Calculated properties

ωB97M-V//r²SCAN+rVV10 predicts that the reaction O-H* + Ru(PhEt)(Et-chd) → O-Ru(PhEt)(Et-chd·H)* (Ru(PhEt)(Et-chd) = (1-ethyl-1,4-cyclohexadiene)(ethylbenzene)ruthenium) at a full inhibitor layer of (dimethylamino)trimethylsilane (bound by SiMe3(NMe2) + H* → SiC3H9* + C2H7N; 2.8 per nm²), less one molecule per cell, on OH-terminated amorphous SiO2 (4.1 OH nm⁻²) (1.45 nm² supercell) (remark: not checked against measurements; an unconfirmed saddle; one patch of a glass that a learned potential made; the slab has a lower form) has a ΔETS (vs. separated reactants) of -0.01 eV, a transition-state energy relative to the adsorbed state of 0.97 eV and a TS energy on the inhibited surface relative to that on the uninhibited surface, each at its best site of 0.93 eV.

rev-vdW-DF2//r²SCAN+rVV10 predicts that the reaction [C4H9S]* + Ru(tmm)(CO)3 → [C4H9S]Ru(tmm)(CO)2* + CO (Ru(tmm)(CO)3 = tricarbonyl(trimethylenemethane)ruthenium) at a full inhibitor layer of butanethiol (bound by BuSH → C4H9S* + H*; 5.1 per nm²), less one molecule per cell, on bare C54-TiSi2(001) slab (1.57 nm² supercell) (remark: not checked against measurements; a higher saddle may lie on the way; an unconfirmed saddle; the slab has a lower form) has a ΔETS (vs. separated reactants) of 1.54 eV and a transition-state energy relative to the adsorbed state of 1.89 eV.

rev-vdW-DF2//r²SCAN+rVV10 predicts that the reaction N-H* + Hf(NMe2)4 → N-Hf(NMe2)3* + HNMe2 (Hf(NMe2)4 = tetrakis(dimethylamido)hafnium) at a full inhibitor layer of butanoic acid (bound by nPrCOOH + NH2* → C4H7O2* + NH3; 4.3 per nm²) on amorphous Si3N4 with 4.3 NH2 and 4.3 NH per nm² (1.16 nm² cell) (remark: not checked against measurements; from a constrained structure, not a true saddle; its edge-sharing tetrahedra may be unusually reactive; one patch of a glass that a learned potential made; the slab has a lower form) has a ΔETS (vs. separated reactants) of 4.54 eV, a transition-state energy relative to the adsorbed state of 5.22 eV and a TS energy on the inhibited surface relative to that on the uninhibited surface, each at its best site of 5.17 eV.

optB88-vdW//r²SCAN+rVV10 predicts that the reaction Mo(C6H6)2 → C12H11Mo* + H* (by C-H scission) on clean W(110) (1.13 nm² supercell) (remark: r2SCAN+rVV10 missed its lab check on barriers; a structure isn't fully relaxed; crowded by its periodic images) has a ΔETS (vs. separated reactants) of -2.86 eV.

PBE0-D3(BJ) on r²SCAN+rVV10 geometries gives the reaction B-O + HCl → B-Cl + H-O of one molecule with one B-O bond in BPSG with an atomic ratio B:P:Si = 3:2:14 (modeled as Si28B6P4O75) (single reaction site chosen for low E_product, 1.35 Å bond, first shell of attacked B: 3 O, of leaving O: 1 B and 1 Si, θ(B–O–Si) = 134°) (remark: barely checked against measurements; the glass is a bond-switching model; probably about 0.2 eV too low, to judge by coupled cluster on molecules; the attacked bond doesn't fully break) a transition state energy ETS (referenced to the free gas and pristine glass) of 0.85 eV and an activation energy relative to the molecule's lowest-energy state next to the bond of 0.85 eV.

optB88-vdW//r²SCAN+rVV10 gives the reaction [C4H10O3P]* + Mo(cht)(CO)3 → [C4H10O3P]Mo(cht)(CO)2* + CO (Mo(cht)(CO)3 = tricarbonyl(cycloheptatriene)molybdenum) at a full inhibitor layer of butylphosphonic acid (bound by BuPO3H2 → PC4H10O3* + ½ H2; 5.9 per nm²) on clean Mo(110) (1.54 nm² supercell) (remark: not checked against measurements; from a constrained structure, not a true saddle) a ΔETS (vs. separated reactants) of 6.41 eV and a transition-state energy relative to the adsorbed state of 7.04 eV.

r²SCAN+rVV10 predicts that the reaction RuO4 → RuO3* + O* at a full inhibitor layer of aniline (bound by aniline → C6H6N* + ½ H2; 5.4 per nm²), less one molecule per cell, on clean Cu(111) (1.48 nm² supercell) (remark: not checked against measurements; from a constrained structure, not a true saddle; the top may be a constrained point on the way into the layer) has a ΔETS (vs. separated reactants) of 0.17 eV and a TS energy on the inhibited surface relative to that on the uninhibited surface, each at its best site of 2.98 eV.

ωB97M-V//r²SCAN+rVV10 predicts that the reaction O-H* + AlMe2(OiPr) → O-AlMe(OiPr)* + CH4 (AlMe2(OiPr) = isopropoxodimethylaluminium) at a full inhibitor layer of bis(dimethylamino)dimethylsilane (bound by SiMe2(NMe2)2 + H* → SiC4H12N* + C2H7N; 1.8 per nm²) on OH-terminated amorphous Al2O3 (7.2 OH nm⁻²) (1.11 nm² supercell) (remark: not checked against measurements; one patch of a glass that a learned potential made; the slab has a lower form) has a ΔETS (vs. separated reactants) of -0.95 eV, a transition-state energy relative to the adsorbed state of 1.02 eV, a TS energy on the inhibited surface relative to that on the uninhibited surface, each at its best site of 0.78 eV, an energy of the adsorbed products relative to the separated reactants of -3.00 eV and an energy of the separated products relative to the separated reactants of -2.64 eV.

PBE0-D3(BJ) on r²SCAN+rVV10 geometries gives the reaction Si-N + NH3 → Si-NH2 + H-N of one molecule with one Si-N bond in SiN:H (amorphous, H content 20 at.%, model Si44N62H26) (one 1.78 Å Si-N bond singled out for a low TS, attacked Si center bearing 1 H and 3 N, outgoing N attached to 3 Si with its other bonds 107° and 120° from the one that breaks) (remark: barely checked against measurements; the glass is a bond-switching model; probably about 0.2 eV too low, to judge by coupled cluster on molecules) a transition state energy ETS (referenced to the free gas and pristine glass) of 0.37 eV and an activation energy relative to the molecule's lowest-energy state next to the bond of 0.12 eV.

r²SCAN+rVV10 predicts that the reaction Ta-O + H2O → Ta-OH + H-O of one molecule with one Ta-O bond in amorphous Ta2O5 (lowest found in a search over such bonds) (remark: barely checked against measurements; a learned potential made the glass; probably about 0.2 eV too low, to judge by coupled cluster on molecules; the search is unsure in glasses with a metal; the attacked bond doesn't fully break) has a transition state energy ETS (referenced to the free gas and pristine glass) of -0.46 eV.

rev-vdW-DF2//r²SCAN+rVV10 gives the reaction [C11H19O2]* + Ru(EtCp)2 → EtCp* + [C11H19O2]Ru(EtCp)* (Ru(EtCp)2 = bis(ethylcyclopentadienyl)ruthenium) at a full inhibitor layer of 2,2,6,6-tetramethyl-3,5-heptanedione (enol) (bound by Hthd → C11H19O2* + ½ H2; 1.9 per nm²) on bare Ru(0001) (1.57 nm² cell) (remark: not checked against measurements; from a constrained structure, not a true saddle) a ΔETS (vs. separated reactants) of 6.13 eV and a transition-state energy relative to the adsorbed state of 6.68 eV.

RPBE//r²SCAN+rVV10 predicts that the reaction pyridine → C5H5N* (in which its C bonds to the surface's O) on disordered RuO2/Ru(0001) with 3.8 OH nm⁻², a stand-in for ruthenium's native oxide (1.57 nm² supercell) (remark: r2SCAN+rVV10 missed its lab check on barriers; a higher saddle may lie on the way; its electronic state is in doubt; one patch of a glass that a learned potential made) has a ΔETS (vs. separated reactants) of 1.62 eV.